DFT results

rev-vdW-DF2 gives ZrV<sub>2</sub>B<sub>6</sub> (zirconium vanadium boride) in No. 191 (remark: doubtful: it includes the strain energy of another functional's geometry) an enthalpy of formation of -0.78 eV per atom.

DFT (PBEsol) predicts that Al<sub>2</sub>BiAsTe<sub>4</sub> in No. 10 has a N(E) within ~0.2 eV of E<sub>F</sub> of 0.469 states/eV per atom.

DFT-LDA predicts that Ti3MoAl2 in P-3m1 has an enthalpy of formation of -0.39 eV per atom.

rSCAN gives YAgZn in P-6m2 a computed band-gap energy of 0.00 eV.

r2SCAN meta-GGA predicts that Rb<sub>2</sub>PdO<sub>2</sub> (rubidium palladium oxide) in No. 36 has a mass per unit volume of 5.598 g/cm^3, a mean nearest-neighbour distance of 2.350 Å, a unit cell dimension a of 3.205 Å, a b of 11.28 Å, a lattice parameter c of 10.16 Å and an average distance from the Rb site to its first coordination shell of 2.788 Å.

DFT (PBEsol) predicts that Zr<sub>2</sub>MoN (zirconium molybdenum nitride) in No. 71 (remark: without LO-TO splitting) has a highest optical phonon frequency at Γ of 723 cm⁻¹.

DFT (PBEsol) predicts that Sr<sub>4</sub>GeS<sub>5</sub> in No. 79 (under an applied pressure of 4 GPa) (remark: without LO-TO splitting) has a highest optical phonon frequency at Γ of 262 cm⁻¹.

r2SCAN meta-GGA predicts that GeSi2 in P-3m1 (at 1 GPa) has a ΔV/V of -1.090 %.